Computed values

F$_6$NbSn (P-3, no. 147) by r²SCAN+rVV10 => enthalpy of formation -2.96 eV atom⁻¹
Co$_3$GaGe$_2$Zr$_3$ (20-21) surface (P-62m, no. 189) by r2SCAN => surface energy γ 1.94 J m-2
Mo$_2$O$_3$ (R-3c, no. 167), transition: Néel by r²SCAN+U fit to orders, Monte Carlo => antiferromagnetic ordering temperature T_N by total-energy mapping 773 K
RuSc$_2$Zr (Cmcm, no. 63) by r2SCAN => total magnetic moment per atom 0.00 μB per atom
OSi (Cmcm, no. 63) by r²SCAN+rVV10 => total magnetic moment per atom 0.00 μB per atom
Fe$_8$Mn (211) surface (I4/mmm, no. 139) by r2SCAN => surface energy γ 2.54 J m-2
F$_7$LiTiZn (R3, no. 146) by r2SCAN => B$_0$ 8 GPa
BaSe$_4$V (P1, no. 1) by r2SCAN => V/N 26.2 Å^3/atom
MnTi$_2$V (311) surface (Fm-3m, no. 225) by r2SCAN => surface energy γ 2.02 J m-2
Ni$_2$O$_4$Os (I4$_1$/amd, no. 141) by r²SCAN+U => B$_0$ 183 GPa
HfRuW (F-43m, no. 216) by r2SCAN => V/N 19.4 Å^3/atom
Nb2N3 (Fddd) by r2SCAN => V/N 12.1 Å^3/atom
Cu2RuO3 (P21/m) by r2SCAN => mass density 6.85 g/cm^3, formation energy ΔE$_{cp}$ relative to the most competing phases 78 meV per atom, atomization energy per atom 4.54 eV atom⁻¹, electronic DOS g(E$_F$) 0.24 per eV per atom
Na2NiCoO4 (#15) by r2SCAN => total magnetic moment per atom 0.00 μB per atom
AlB2-type B$_2$Y (P6/mmm, no. 191) by r2SCAN => elastic shear modulus 158 GPa, Young's modulus 360 GPa
BeCu$_2$O$_4$ (Fd-3m, no. 227) by r2SCAN => calculated electronic band gap 0.52 eV
BiP2O6F (P42/mcm) by r²SCAN+rVV10 => enthalpy of formation -2.07 eV atom⁻¹
Cu$_3$Ir$_2$Li$_2$NaO$_{12}$ (Pn-3, no. 201) by r²SCAN+U => elastic shear modulus 71 GPa, Young's modulus 179 GPa
Bi$_5$Ge$_4$Hf (P4/mmm, no. 123) by r²SCAN+rVV10 => enthalpy of formation 0.24 eV atom⁻¹
BeMgO$_2$ (R-3m, no. 166) by r2SCAN => mass density 2.56 g/cm^3, formation energy ΔE$_{cp}$ relative to the most competing phases 352 meV per atom, atomization energy per atom 5.42 eV atom⁻¹
MnRe (Pmc2$_1$, no. 26) by r2SCAN => total magnetic moment per atom 0.00 μB per atom
InLiTe$_2$ (Pna2$_1$, no. 33) by HSE06 => calculated electronic band gap 2.35 eV [experiment: InLiTe2 (chalcopyrite, I-42d): band gap 1.46 eV]
CoSn-type FeSn by r2SCAN => maximum on-site magnetic moment 2.60 μB, magnetization 0.76 T, modulus of the electron spin polarization P(E$_F$) 7 %, energy gain of the FM state over the most stable alternative spin configuration 12 meV per magnetic atom [experiment: ordered moment 1.55 μB (for Fe, 4.2 K)]
TeTl$_2$ (P6$_3$/mmc, no. 194) by r²SCAN+rVV10 => mass density 9.10 g/cm^3, formation energy ΔE$_{cp}$ relative to the most competing phases 53 meV per atom, atomization energy per atom 2.69 eV atom⁻¹ [experiment: TeTl2 (C2/c): cohesive energy 2.22 eV per atom (heats of formation)]
GaN$_4$PTi (I-4, no. 82) by r2SCAN => total magnetic moment per atom 0.00 μB per atom
Ag$_2$F$_{11}$TaXe (P1, no. 1) by r²SCAN+rVV10 => total magnetic moment per atom 0.00 μB per atom
AlNZn (P6$_3$mc, no. 186) by r2SCAN => calculated electronic band gap 0.00 eV
Ga$_2$MoSi (Cmcm, no. 63) by r2SCAN => total magnetic moment per atom 0.00 μB per atom
GeReS$_3$ (P2$_1$/c, no. 14) by vdW-DF-cx => calculated electronic band gap 0.61 eV
GdI$_5$RuY$_3$ (P1, no. 1) by HSE06 => calculated electronic band gap 0.00 eV
Fe$_3$Sb$_2$ (P6$_3$/mmc, no. 194) by r²SCAN+rVV10 => total magnetic moment per atom 1.59 μB per atom
Bi3GaSe6 (Pnma) by r²SCAN+rVV10 => V/N 28.2 Å^3/atom